Ir1 Pt1 Zn2 (P4/mmm, #123) / r2SCAN / plasma energy ħω_p: 6.15 eV / root-mean-square Fermi velocity: 9.37 ×10⁵ m/s / product of resistivity and mean free path: 12.7 ×10⁻¹⁶ Ω m² / ωp,min: 5.78 eV / maximum plasma frequency: 6.33 eV / ρ × λ (best axis): 11.9 ×10⁻¹⁶ Ω m²
BaMgPd (Pnma) / r2SCAN / mean Ba Bader volume: 29.4 Å^3 / mean Mg Bader volume: 12.1 Å^3 / mean Pd Bader volume: 41.7 Å^3
C11H11Br2NO5 (P-1, #2) / r2SCAN+rVV10 / principal component of the electric field gradient at the nitrogen site: -11.5 ×10²¹ V/m² / nitrogen electric field gradient (EFG) asymmetry parameter: 0.48 / size of the N NMR quadrupolar coupling CQ: 5.69 MHz / frequency of the uppermost N NQR line: 4.95 MHz
Al3 Y2 Zn5 (P-4m2, #115) / r2SCAN / mean atomic volume: 18.3 Å³/atom
NaCaNpCl6 (P-31c) / r2SCAN+U / avg. Bader charge (Na): 0.90 e / avg. Bader charge (Ca): 1.60 e / avg. Bader charge (Np): 2.12 e / avg. Bader charge (Cl): -0.77 e
NiAsO2 (P1) / r2SCAN+U / electron effective mass m*: 1.90 m_0
At1 Cl3 Tl4 (Cmmm, #65) / HSE06 / theoretical direct band gap: 2.40 eV / theoretical band gap including spin-orbit coupling: 1.83 eV / theoretical SOC-corrected minimum direct gap: 1.83 eV
Al2 Pt2 Zn1 (P-3m1, #164) / r2SCAN / L* value: 74 / CIELAB red-green coordinate a*: -1 / CIELAB b*: -4 / chroma in the CIE L*a*b* colour space: 4
strontium stannate (SrSnO3) (P2_1/m, #11) / HSE06 / theoretical energy gap: 3.93 eV [experiment: SrSnO3 (orthorhombic, Pnma): optical gap 3.88 eV (powder, UV-Vis reflectance)]
Ir1 Mg2 Si1 (P6_3/mmc, #194) / r2SCAN / avg. Bader charge (Mg): 1.56 e / avg. Bader charge (Ir): -3.45 e / avg. Bader charge (Si): 0.32 e
Ac1 Os1 Si2 (P2_1/m, #11) / r2SCAN / average interband contribution to Im(ε) in the 800–2500 nm range: 20
Ge2 Sn1 Yb2 (P4/mbm, #127) / r2SCAN / unscreened Drude plasma energy: 2.90 eV / minimum unscreened ħω_p over polarizations: 2.50 eV / position of the lowest plasmon resonance: 14.13 eV / absorptance averaged over the solar spectrum in the opaque limit: 42 % / visible light transmission (VLT) through a 10 nm film: 19 % / width of the hyperbolic region: 0.00 eV